DFT results

Within HSE06, Ti3Co2Ir3 (space group P-62m, hexagonal) is found to have a V/N of 13.5 A^3/atom.